Simulation summary

amorphous SiO2 surface with an OH density of 4.1 nm⁻², reaction O-H* + Ru(EtCp)2 → O-Ru(EtCp)* + EtCpH (Ru(EtCp)2 = bis(ethylcyclopentadienyl)ruthenium) at a full inhibitor layer of butylphosphonic acid (bound by BuPO3H2 + OH* → PC4H10O3* + H2O; 3.4 per nm²), 1.45 nm² cell, gas at 10 Pa | transition-state theory on ωB97M-V//r2SCAN+rVV10 (remark: not checked against measurements; from a constrained structure, not a true saddle; one patch of a glass that a learned potential made; the slab has a lower form; with estimated vibrations) | log10(k/s⁻¹) from the adsorbed state at 250 °C: -64.0
Sr-Ge co-doped wurtzite GaN with 25% Sr and 25% Ge on the cation sites, stress-free, one quasi-random Ga24Sr12Ge12N48 cell, single domain | r2SCAN+rVV10 (remark: not checked against measurements; the gap is narrow, which makes responses unsure) | piezoelectric modulus e33: 0.86 C m⁻² | piezoelectric modulus e31: -0.21 C m⁻² | piezoelectric modulus e15: -0.16 C m⁻² | clamped-film piezoelectric coefficient e31,f: -0.53 C m⁻²
interstitial H in amorphous In-Ga-Zn oxide (In:Ga:Zn = 5:1:3), charge -1, as a hydroxyl whose O is bonded to Zn at 2.06 Å, In at 2.17 Å, In at 2.39 Å, with the next O 1.51 Å from H | r²SCAN (remark: a learned potential made the glass; this method's wavenumbers just missed their lab check) | harmonic ν(O-H): 2688 1/cm | length of the O–H bond: 1.015 Å | QB(H): 0.62 e
indium zinc oxide (amorphous, 1 In per 5 Zn), Zn atom (bonded to 4 O; 3.90 Å from the defect) (the lower in coupling of 2 such) at interstitial H (charge -1; as H on metal; nearest metals Zn at 1.6 Å, Zn at 1.7 Å, Zn at 2.4 Å, Zn at 2.6 Å and Zn at 3.1 Å) | r²SCAN (remark: such values missed their lab check; a learned potential made the glass; usually not the lowest form at this charge; the sign means little, as η is near 1) | nuclear quadrupole coupling constant C_Q of ⁶⁷Zn: -17.0 MHz | EFG asymmetry parameter η: 0.97